[RPBE on rescaled PBEsol geometries] cobalt metal (Co) (space group P63/mmc, hexagonal), isolated [2-1-10] nanowire with a diameter of 0.87 nm, made, 14 atoms per repeat: density of states at the Fermi level = 1.13 states/(eV atom)
[PBEsol + non-self-consistent spin-orbit coupling on rescaled r2SCAN geometries] RhSi (space group P213), free-standing 0.81 nm thick (111) film, 12 atomic layers, unlike faces with the top one Rh-terminated and cut 0.81 Å above the next Si layer: density of states at the Fermi level = 0.685 states/(eV atom)
[r2SCAN on PBEsol geometries] nickel monosilicide (NiSi) (space group Pnma, orthorhombic), random distribution of silicon vacancies, 12.0 per 100 lattice sites, or 24% of the Si sites (remark: the lattice partly rebuilt itself on relaxing; a cell changed shape, which a film might not allow): density of states at the Fermi level = 0.36 states/(eV atom)
[r²SCAN] molybdenum (Mo) (space group Im-3m, cubic), unsupported (111) film with a thickness of 3 nm, made, 33 atomic layers: density of states at the Fermi level = 0.654 states/(eV atom)
[r²SCAN] tungsten monocarbide (WC) (space group P-6m2, hexagonal), isolated [2-1-10] nanowire with a diameter of 0.6 nm, made, 8 atoms per repeat, as W4C4: density of states at the Fermi level = 0.369 states/(eV atom)
[PBEsol on rescaled r2SCAN geometries] Al (space group Fm-3m), free-standing 2.1 nm diameter [111] nanowire, 151 atoms per repeat: density of states at the Fermi level = 0.488 states/(eV atom)
[LDA on PBEsol geometries] tantalum mononitride (TaN) (space group Fm-3m, cubic), C randomly substituted for N, 2.9 per 100 lattice sites, or 6% of the N sites (remark: the perfect host distorts too): density of states at the Fermi level = 0.28 states/(eV atom)
[GGA-PBEsol] vanadium disilicide (VSi2) (space group P6222, hexagonal), disorder due to antisite defects, long-range order parameter 0.50, where 1 is ordered and 0 random (remark: the lattice partly rebuilt itself on relaxing; a cell changed shape, which a film might not allow): density of states at the Fermi level = 0.54 states/(eV atom), energy above the perfect crystal = 0.354 eV/atom